DFT results

rhombohedral MgInAlO4(11-20) (No. 160), 8.2 Å film
functional: PBEsol
calculated minimum direct energy gap: 1.918 eV